{"compound": "Nb₃V₂Tl", "space_group": "Cmmm, orthorhombic", "method": "HSE06", "calculated band gap Eg [eV]": 0.00}
{"compound": "L12 AgCu3", "space_group": "Pm-3m", "system": "(111) surface, 4.3 Å film", "method": "TM", "calculated band gap Eg [eV]": 0.00}
{"compound": "(0001)-oriented Co₃PtNi₃ surface", "space_group": "P6₃/m, hexagonal", "system": "t_film = 8.2 Å", "method": "HSE06", "calculated band gap Eg [eV]": 0.00}
{"compound": "Pb₂CdI₆", "space_group": "P3̄1m, trigonal", "method": "r²SCAN+D3(BJ)", "calculated band gap Eg [eV]": 2.60}
{"compound": "(100)-oriented NiSn₄ surface", "space_group": "P4/nbm, tetragonal", "system": "t_film = 9.4 Å", "method": "HSE06", "calculated band gap Eg [eV]": 0.00}
{"compound": "(100)-oriented Mn₂Fe₅Co surface", "space_group": "I4mm, tetragonal", "system": "t_film = 3.9 Å", "method": "HSE06", "calculated band gap Eg [eV]": 0.00}
{"compound": "MoAl2", "space_group": "Cmcm", "system": "(001) surface, 7.3 Å film", "method": "HSE06", "calculated band gap Eg [eV]": 0.00, "measured": "bulk MoAl2 (phase not stated): band gap 0 eV (metallic, no gap)"}
{"compound": "(100)-oriented Pb₄SnTe₅ surface", "space_group": "I4/mmm, tetragonal", "system": "t_film = 9.1 Å", "method": "LDA", "calculated band gap Eg [eV]": 0.65, "measured": "Pb0.8Sn0.2Te (alloy, Fm-3m): band gap 0.21 eV (300 K, p-type, near-surface region, from extrapolation of capacitance curve, electrolyte capacitance-voltage)"}